Computed values

Crystal & Symmetry & Method & Result \\
\hline
InI2 & Pnna & r2SCAN+rVV10 & density of states effective mass for electrons 0.44 mₑ; conduction band effective density of states N$_c$ at room temperature 7.2e+18 per cm³; energy separation to the next conduction band 0.17 eV; effective mass of holes 1.8 mₑ; hole density-of-states effective mass 3.2 mₑ; valence band effective density of states N$_v$ at room temperature 1.4e+20 per cm³ \\
NbAs & P-6m2 & r2SCAN & unscreened Drude plasma energy 1.97 eV; unscreened plasma energy (minimum over polarisation directions) 1.70 eV; lowest bulk plasmon energy 20.51 eV; solar absorptance of an opaque sample 49 %; luminous transmittance of a 10 nm thick film 22 %; width of the hyperbolic region 0.00 eV \\